Computed values

short-circuited TiN(111)/Al0.67Sc0.33N(0001)/TiN(111) capacitor with a wurtzite film and Ti-terminated electrodes, 8 cation planes thick, ordered alloy with zigzag chains of the rarer cation, rock-salt TiN strained to fit the film, abrupt single-domain model, with Ru in place of the metal of the electrode's first plane at its top interface, polarized toward the top interface, planes counted from the interface that the polarization points away from | r2SCAN+rVV10 (remark: not checked against measurements; the electrode is strained by up to 5.6%) | out-of-plane component of the cation–anion relative polar displacement for cation layer 7: 0.55 Å | out-of-plane component of the cation–anion relative polar displacement for cation layer 8: 0.57 Å
a shorted capacitor of wurtzite Al0.67Sc0.33N (0001) between Mo(110) electrodes, 8 cation planes thick, ordered alloy with zigzag chains of the rarer cation, bcc Mo strained to fit the film, abrupt single-domain model, with W in place of the metal of the electrode's first plane at its top interface, polarized away from the top interface, planes counted from the interface that the polarization points away from | r2SCAN+rVV10 (remark: not checked against measurements) | out-of-plane component of the cation–anion relative polar displacement for cation layer 7: 0.52 Å | out-of-plane component of the cation–anion relative polar displacement for cation layer 8: 0.55 Å
a shorted capacitor of wurtzite Zn0.67Mg0.33O (0001) between N-ended HfN(111) electrodes, 8 cation planes thick, ordered alloy with zigzag chains of the rarer cation, rock-salt HfN strained to fit the film, abrupt single-domain model, planes counted from the interface that the polarization points away from | r2SCAN+rVV10 (remark: not checked against measurements; an electrode reconstructed) | out-of-plane component of the cation–anion relative polar displacement for cation layer 7: 0.59 Å | out-of-plane component of the cation–anion relative polar displacement for cation layer 8: 0.60 Å
a shorted capacitor of wurtzite AlN (0001) between Al(111) electrodes, 8 cation planes thick, fcc Al strained to fit the film, abrupt single-domain model, polarized from bottom to top, with one N vacancy in the layer of cation plane 5 from the bottom, one per 58 Å², neutral cell, planes counted from the interface that the polarization points away from | r2SCAN+rVV10 (remark: not checked against measurements; an electrode reconstructed) | out-of-plane component of the cation–anion relative polar displacement for cation layer 7: 0.63 Å | out-of-plane component of the cation–anion relative polar displacement for cation layer 8: 0.66 Å
MFM capacitor of tetragonal (P4mm) KNbO3 (001) with its TiN(001) top and bottom electrodes shorted, 16 cation planes thick, ending in NbO2 below and KO above, rock-salt TiN strained to fit the film, started as one domain, polarized away from the top interface, planes counted from the interface that the polarization points away from | r2SCAN+rVV10 (remark: not checked against measurements; the electrode is strained by up to 6.0%) | out-of-plane component of the cation–anion relative polar displacement for cation layer 7: 0.10 Å | out-of-plane component of the cation–anion relative polar displacement for cation layer 8: 0.16 Å | out-of-plane component of the cation–anion relative polar displacement for cation layer 9: 0.10 Å | out-of-plane component of the cation–anion relative polar displacement for cation layer 10: 0.15 Å | out-of-plane component of the cation–anion relative polar displacement for cation layer 11: 0.09 Å | out-of-plane component of the cation–anion relative polar displacement for cation layer 12: 0.13 Å